Computed values

1. clean α-Al2O3(0001) surface, reaction MoF6 → MoF5* + F* (dissociative adsorption), A = 1.37 nm² per surface cell: HSE06-D3(BJ)//r2SCAN+rVV10 (remark: not checked against measurements) reaction energy at the most stable site found, from separated reactants to product -3.53 eV
2. amorphous SiO2 on amorphous InGaZnO4, model's only O atom bonded to three Ga and one In in the amorphous InGaZnO4 in a stack: PBEsol on HSE06 geometries (remark: atoms' shifts narrowly missed their lab check; one small model of the interface) O 1s binding energy shift in the initial-state approximation, relative to the average binding energy in the interior of the amorphous InGaZnO4 0.44 eV
3. B/P co-doped amorphous silica (3 B and 2 P per 14 Si, Si28B6P4O75 supercell), one Xe atom, static geometry at the minimum-energy site of one simulation cell, centre 2.95 Å from the closest atom of the guest-free glass, closest contact Xe···O = 3.20 Å: r2SCAN+rVV10 (remark: the glass is a bond-switching model) guest harm. vib. freq. (highest, glass fixed) 80 cm^-1, 2nd highest harmonic frequency of the guest (host atoms fixed) 50 cm^-1, ω_harm of the guest (3rd highest mode, fixed host) 30 cm^-1
4. gas-phase reaction Sc(Me-amd)3 → Sc(CH3NC(CH3)NCH2)(Me-amd) + HMe-amd, HMe-amd: N,N'-dimethylacetamidine, Me-amd: N,N'-dimethylacetamidinate: rev-vdW-DF2//PBE0-D3(BJ) (remark: the same calculation in ωB97M-V missed its lab check on main-group barriers; the saddle lies below the separated products; a bond opens before this saddle, over an unknown barrier) Eyring activation enthalpy at 298 K (single step) 166.7 kJ/mol
5. the gas-phase dissociative electron attachment e⁻ + triaz → (CH3)2CHNNN + iPr⁻, parent molecule: the neutral radical of the 1,3-diisopropyltriazenido ligand: B2GP-PLYP-D3(BJ)//ωB97X-D3(BJ) (remark: not checked against measurements) thermodynamic threshold (T = 0 K) 0.63 eV
6. α-cristobalite SiO2(101) with 4.9 single silanols per nm², C atom (in a molecule with no bond to the surface; bonded to 2 C and N) of intact adsorbed aniline, coverage 0.61 per nm²: HSE06 ΔSCF on r2SCAN+rVV10 geometries (remark: not checked against measurements) shift in carbon 1s binding energy from that of carbon bonded to nitrogen and 2 carbon atoms in aniline vapour 0.20 eV
7. gas-phase reaction AlCl2(OH) → AlCl(OH) + Cl: CCSD(T)//PBE0-D3(BJ) (remark: not checked against measurements) bond dissociation enthalpy, ΔH_298 486.1 kJ/mol
8. gas-phase dissociative electron attachment e⁻ + AsH2(SiMe3) → AsH2⁻ + SiMe3: CCSD(T)//ωB97X-D3(BJ) (remark: not checked against measurements) thermodynamic threshold (T = 0 K) 1.70 eV
9. clean Si(001)-(2×1) surface, reaction SiH3Cl(g) → SiH2Cl* + H* (dissociative adsorption) at the two atoms of one dimer (bare Ge and bare Ge), A = 2.36 nm² per surface cell: transition-state theory on RPBE//r2SCAN+rVV10 (remark: r2SCAN+rVV10 missed its lab check on barriers) log10 of the rate in s⁻¹ per unoccupied site for gas-phase reactant at 1 Torr crossing the barrier at 400 °C -3.2, log10 of the rate in s⁻¹ per unoccupied site for gas-phase reactant at 1 Torr crossing the barrier at 600 °C -2.0, log10 of the rate in s⁻¹ per unoccupied site for gas-phase reactant at 1 Torr crossing the barrier at 800 °C -1.2, log10 of the rate in s⁻¹ per unoccupied site for gas-phase reactant at 1 Torr crossing the barrier at 1000 °C -0.6
10. biaxially strained (+3.0%) clean Si(001)-(2×1), reaction SiH2Cl2(g) → SiH2Cl* + Cl* (dissociative adsorption; the two halves go to facing atoms of two dimer rows) at whichever two nearby dimer atoms give the lowest path (bare Si and bare Si), A = 2.51 nm² per surface cell: r2SCAN+rVV10 (remark: not checked against measurements; a bare dimer is flat rather than buckled in some state; on this stretched face a flat dimer may be lower) E_rxn (product vs. separated reactants) -2.29 eV, reaction energy at the most stable site found, from separated reactants to product -2.47 eV
11. amorphous InGaZnO4 of low density (5.53 g/cm³), O atom (bonded to 2 In, 1 Ga and 1 Zn; 3.41 Å from the defect) at interstitial H (charge -1; as a hydroxyl; nearest metals Ga at 2.3 Å, Ga at 2.4 Å, Ga at 3.0 Å, Ga at 3.0 Å and Ga at 3.1 Å): r2SCAN (remark: such values missed their lab check; a learned potential made the glass; metals trap two of the electrons, and in HSE06 such forms are almost never as stable as charge +1; includes a lasting rearrangement of the glass) ¹⁷O C_Q -2.70 MHz, electric-field-gradient (EFG) asymmetry η 0.63
12. OH-terminated amorphous HfO2 (6.7 OH nm⁻²), reaction O-[C4H12NSi]* + HfCp(OMe)3 → O-Hf(C5H5)(OMe)2* + [C4H12NSi]OMe (HfCp(OMe)3 = (cyclopentadienyl)trimethoxohafnium) at a full inhibitor layer of bis(dimethylamino)dimethylsilane (bound by SiMe2(NMe2)2 + H* → SiC4H12N* + C2H7N; 1.7 per nm²), less one molecule per cell,, A = 1.19 nm² per cell: r2SCAN+rVV10 (remark: not checked against measurements; one patch of a glass that a learned potential made) apparent activation energy relative to the separated reactants -0.13 eV, activation barrier relative to the adsorbed state 1.91 eV, reaction energy to the adsorbed products, relative to the separated reactants -0.42 eV, overall reaction energy, separated reactants to separated products 0.60 eV
13. an isolated pair of neutral Si and Hg atoms, lowest electronic state found: scalar-relativistic r2SCAN ε_HOMO(R = 2 Å) -4.95 eV, ε_HOMO(R = 2.2 Å) -4.84 eV, ε_HOMO(R = 2.4 Å) -4.76 eV
14. cubic Cu (Fm-3m, no. 225), under [100] uniaxial tensile stress: r2SCAN (remark: past the first instability in r2SCAN) ΔV/V0 at 10% tensile strain 3.0 %, ΔV/V0 at 12.5% tensile strain 4.1 %, ΔV/V0 at 15% tensile strain 5.4 %, ΔV/V0 at 17.5% tensile strain 6.8 %, ΔV/V0 at 20% tensile strain 8.2 %, ΔV/V0 at 22.5% tensile strain 9.9 %
15. anatase cell of 8 TiO2 units with 4 of its titanium atoms replaced by cerium, one SQS supercell relaxed to zero stress, P21 symmetry, parent anatase axes, a ≤ b: r2SCAN+rVV10 (remark: this method missed its lab check; the anatase cell is probably only metastable; the anatase cell is partly reconstructed; functionals disagree on how polar it is) wavenumber of the soft transverse optical phonon polarised along a 202 cm^-1, soft-mode frequency (E ∥ b) 202 cm^-1, wavenumber of the soft transverse optical phonon polarised along c 303 cm^-1, Δε_soft/ε_ion along a 0.16, b-axis soft-mode contribution normalized to the b-axis ionic dielectric constant 0.16, soft-mode fraction of the ionic dielectric constant along c 0.17
16. the gas-phase dissociative electron attachment e⁻ + Ru(allyl)Br → Ru(allyl)⁻ + Br: r2SCAN-D4//ωB97X-D3(BJ) (remark: not checked against measurements; a ground state's spin is unsure; lacks the spin-orbit correction) thermodynamic threshold (T = 0 K) 3.49 eV
17. Y-doped wurtzite AlN (25% of cations replaced), dopants in full columns along [0001], mechanically free, Al36Y12N48 cell, homogeneous polarity inversion along the layered hexagonal pathway: LDA Ps along c (ΔP/2) 112.9 μC/cm²
18. wurtzite GaN with Be on 6.25% of the cation sites and compensating vacancies on 2.08% of the N sites, stress-free, one quasi-random Ga45Be3N47 cell, single domain: PBEsol (remark: not checked against measurements) piezoelectric coefficient e33 0.76 C/m2, piezoelectric coefficient e31 -0.39 C/m2, piezoelectric coefficient e15 -0.27 C/m2, e31,f -0.58 C/m2
19. perovskite CaZrO3, (001) film at +1% biaxial strain, space group P21/m: PBEsol (remark: not checked against measurements) strain energy E_strain relative to the zero-stress cell 12.8 meV per formula unit, avg. in-plane stress (tensile +, compressive −) 3.1 GPa
20. (110) face of molybdenum with one indium atom incorporated substitutionally in its first atomic layer: BEEF-vdW on rescaled rev-vdW-DF2 geometries (remark: the same calculation in rev-vdW-DF2 missed its lab check on pure metals) ΔE for host + InH3(g) → host with In in place of one Mo + 3/2 H2(g) + Mo(s) -3.11 eV, solute segregation energy (zero at the corresponding site 4.4 Å deep, negative where this site is more stable) -2.15 eV
21. anatase cell of 16 TiO2 units with 1 of its titanium atoms replaced by hafnium, space group P-4m2, zero stress, ideal anatase axes with a ≤ b: r2SCAN+rVV10 (remark: not checked against measurements) unit cell parameter a 3.788 Å, cell length b 3.788 Å, lattice parameter c 9.601 Å, unit-cell volume per formula unit (V/Z) 34.44 Å3
22. gas-phase reaction Al(CH2CHCH2)(N(CH3)2)2 → Al(CH2CHCH2)(N(CH3)2) + N(CH3)2: r2SCAN+rVV10//PBE0-D3(BJ) (remark: not checked against measurements) enthalpy of reaction at 298 K 335.1 kJ/mol
23. clean (100)-oriented TiN surface, (1-ethyl-1,4-cyclohexadiene)(ethylbenzene)ruthenium adsorbed, A = 1.16 nm² per cell: optB88-vdW//r2SCAN+rVV10 (remark: not checked against measurements; a lower, reacted state exists; crowded by its periodic images) molecular adsorption energy (negative if bound) -1.31 eV
24. gaseous ZrMeCl2⁻, singlet, anion of: dichloro(methyl)zirconium: ωB97X-D3(BJ) (remark: a ground state's spin is unsure) zero point energy (ZPE) 0.952 eV, lowest vibrational frequency in the harmonic approximation 66 cm^-1, maximum harmonic vibrational wavenumber 3096 cm^-1
25. InAs (space group F-43m) doped with 5.6×10²⁰ cm⁻³ Se occupying 3.12% of the As sublattice, periodically arranged neutral impurities, cell dimensions from r2SCAN+rVV10 for the undoped crystal, no spin-orbit interaction: TASK on r2SCAN geometries (remark: not checked against measurements) free-electron count per dopant 1
26. reaction CH3C(a) → CH2C(a) + H(a) on RhSi(011) in the MnP structure with Si termination (axes b < a < c): RPBE//rev-vdW-DF2 (remark: not checked against measurements) reaction energy relative to isolated adsorbed species, without coadsorbate interactions -0.08 eV
27. the gas-phase dissociative ionization e⁻ + SiH(NSi2H6) → Si(NSi2H6) + H⁺ + 2 e⁻: ωB97M-V//ωB97X-D3(BJ) (remark: not checked against measurements) thermodynamic threshold (T = 0 K) 16.70 eV
28. In-Ga-Zn oxide (amorphous, 4:2:3 metal atomic ratio), O atom (bonded to 3 In and 1 Zn at 1.98 to 2.38 Å), pristine, quenched model 4: LAK on r2SCAN geometries (remark: such values missed their lab check; a learned potential made the glass) ¹⁷O C_Q 2.41 MHz
29. amorphous In-Ga-Zn oxide (In:Ga:Zn = 1:2:1), Zn atom (bonded to 3 O; 3.98 Å from the defect) at interstitial H (charge -1; as a hydroxyl; nearest metals Zn at 2.4 Å, Ga at 2.5 Å, Zn at 2.6 Å, Ga at 2.7 Å and Zn at 2.7 Å): HSE06 on r2SCAN geometries (remark: such values missed their lab check; a learned potential made the glass; it may ionize in a larger cell; metals trap two of the electrons, and in HSE06 such forms are almost never as stable as charge +1) ⁶⁷Zn quadrupole coupling constant (C_Q) 51.2 MHz
30. aqueous cleavage of the Si-P bond of SiH2(OH)-PH2 (a cluster model of phosphorus-doped silicon) by OH⁻, explicit solvation by 3 further H2O, 1 mol dm⁻³ etchant, by an associative mechanism: ωB97M-V/SMD//B3LYP-D4 (remark: this method missed its lab check) electronic complexation energy (reactant complex minus separated reactants) -76.7 kJ/mol, electronic energy change from the separated reactants to the first transition state (forming the Si-O bond) -22.4 kJ/mol, electronic energy of INT1 (adduct) relative to the isolated reactants -69.3 kJ/mol, electronic energy of the second transition state (Si–P bond breaking) with respect to the isolated reactants -64.5 kJ/mol, electronic energy change from the isolated reactants to the second intermediate (bond cleaved, center bearing a new group) -88.8 kJ/mol, electronic energy of TS3 (H transfer) relative to the separated reactants -71.5 kJ/mol
31. Te-substituted Hf0.5Zr0.5O2 with the tetragonal P42/nmc structure and an Te cation fraction of 12.5%, zero external stress, random alloy modelled by one Hf14Zr14Te4O64 SQS: PBEsol (remark: the same calculation in r2SCAN+rVV10 missed its lab check; the tetragonal cell is distorted, and is tetragonal only on average) relative energy (polar Pca2_1 phase = 0) 55.9 meV per formula unit
32. the first intermediate in the aqueous cleavage of the Si-N bond of Si(NHSiH3)2F-NHSiH3 (a cluster model of silicon nitride) by HF with HCl, 3 further explicit waters, etchant at 1 mol/L, its parts already together, associative path; at this point: adduct: B3LYP-D4/C-PCM Si–N distance to the leaving group 1.876 Å